Computed values

| crystal | space group | system | functional | remark | result |
|---|---|---|---|---|---|
| single Bi adatom at an A step (with a square microfacet) of Ti(0001) | - | - | RPBE | the same calculation in r2SCAN+rVV10 missed its lab check on metal adatoms | energy change on adsorbing a free atom at the step's foot (negative if bound) -4.117 eV |
| hafnium oxide (HfO2) | #29 | Ti_Hf, charge +1, spin 1/2, about C1 symmetry, nucleus: O with 3 Hf at 2.02 to 2.19 Å, 5.06 Å from the atom with the most spin | HSE06 | a lower, rearranged state exists; the electron may be partly the host's own | smallest-magnitude principal value of the ¹⁷O hyperfine tensor 0.15 MHz; ¹⁷O principal hyperfine coupling constant (middle by magnitude) 0.19 MHz; ¹⁷O principal hyperfine coupling constant (largest in magnitude) -7.96 MHz; core-polarisation term of the isotropic ¹⁷O HFCC 2.18 MHz |